Computed values

| crystal | system | method | largest single-atom E_kin excluding the struck atom, following a recoil of 11.9 eV [eV] | largest single-atom E_kin excluding the struck atom, following a recoil of 14.3 eV [eV] | largest single-atom E_kin excluding the struck atom, following a recoil of 17.2 eV [eV] | largest single-atom E_kin excluding the struck atom, following a recoil of 18.8 eV [eV] | largest single-atom E_kin excluding the struck atom, following a recoil of 20.6 eV [eV] |
|---|---|---|---|---|---|---|---|
| Si₂N₂O | O PKA, sinoite structure, axes c < b < a, PKA bonded to 2 Si, 200-atom supercell, 0 K, recoil about 3° off [010] and 74° from the nearest bond direction, impact parameter 1.6 Å to the Si atom 0.4 Å ahead | r2SCAN molecular dynamics | 0.9 | 0.9 | 0.8 | 1.5 | 3.8 |